Calculations on the reaction NH2* + N2H4 → NHNH2* + NH3 (surface group's replacement) on NH2/H-terminated GaN(10-10), with one NH2 per surface Ga and one H per surface N (0.99 nm² surface cell) with r2SCAN+rVV10 yield a Bader charge on the reacting Ga atom in the transition state of 1.73 e and a Bader charge on the reacting H atom in the transition state of 0.51 e. With harmonic transition-state theory on r2SCAN+rVV10//rev-vdW-DF2, we obtain for the reaction SiClF2* → SiF2* + Cl* on Si/Ti-terminated Ti5Si3(0001) (remark: the same calculation in rev-vdW-DF2 missed its lab check on barriers; run without spin, with rev-vdW-DF2's change with spin added; the program warned about an electronic state) a log10(k1/s⁻¹), forward step, T = 200 °C of 3.8, a log10(k1/s⁻¹), forward step, T = 300 °C of 5.3, a log10(k1/s⁻¹), forward step, T = 400 °C of 6.4 and a base-10 logarithm of the per-site reverse rate constant in s⁻¹ at 300 °C and unit coverages of -5.2. With transition-state theory on RPBE//r2SCAN+rVV10, we obtain for the ligand transfer F* + SiHCl(CH3)2 → H* + SiFCl(CH3)2, which hands H to a top Ga atom (originally bonded to 5 F) on 5-fold site on the GaF3(01-12) surface (2.01 nm² surface cell) (remark: r2SCAN+rVV10 missed its lab check on barriers; a lower path may exist) a base-10 logarithm of the forward rate per unoccupied site in s⁻¹, from the gas at 1 Torr, 150 °C of -16.8, a base-10 logarithm of the forward rate per unoccupied site in s⁻¹, from the gas at 1 Torr, 250 °C of -13.7 and a base-10 logarithm of the forward rate per unoccupied site in s⁻¹, from the gas at 1 Torr, 350 °C of -11.6. With PBEsol ΔSCF on r2SCAN+rVV10 geometries, we obtain for an F atom (bonded to Hf of the surface) of reacted NF3 (split into FNO (with O from the slab, with no bond to the surface) and 2 × F (on Hf)) on (-111)-oriented monoclinic HfO2 with a hydroxylated surface holding 2.3 terminal OH, 2.3 bridged OH and 2.3 H2O per square nanometre (surface coverage 0.76 nm⁻²) (remark: its lab check passed, but had no case like this; other products may be lower) a F 1s core-level binding energy (CLBE, from the surface's pre-adsorption vacuum level, aligned to one measured peak) of 688.59 eV. With r2SCAN+rVV10, we obtain for B1 MgO in which 1 Mg atoms are replaced by B and 1 more by Li, in 16 formula units (most favorable arrangement found, cell and ions relaxed, space group Cm (No. 8), referred to pseudo-cubic axes a ≤ b ≤ c) (remark: not checked against measurements; includes local shifts around the defects) a mean polar off-centring of magnesium along the a axis of 0.020 Å, an average polar displacement of Mg along b of 0.020 Å, a polar displacement parallel to c averaged over magnesium sites of 0.040 Å and an ionic polarisation (point-charge model, formal valences) of 24.7 μC cm⁻². Calculations on an O atom (bonded to 2 In and 1 Ga at 1.93 to 2.17 Å) in amorphous In-Ga-O with In:Ga = 1:1 (undefected host, quenched structure no. 7) with LAK on r2SCAN geometries (remark: such values missed their lab check; a learned potential made the glass) yield a ¹⁷O quadrupole coupling constant (C_Q) of 5.63 MHz. Calculations on the removal of one surface atom as Ge(g) on Ge(111) with 1 ML on-top H (one per top Ge) and 2.4 O/nm² adsorbed (1.25 nm² surface cell) with r2SCAN+rVV10 (remark: not checked against measurements; an upper bound) yield a minimum removal energy over the sites sampled, any ligands coming from the surface of 5.63 eV. Calculations on gaseous InCl3(PMe3) (name: trichloro(trimethylphosphine)indium) with G0W0@ωB97X-D3(BJ)//ωB97X-D3(BJ) yield an EB of occupied level 1 (numbered from the HOMO, degenerate levels grouped) of 10.2 eV.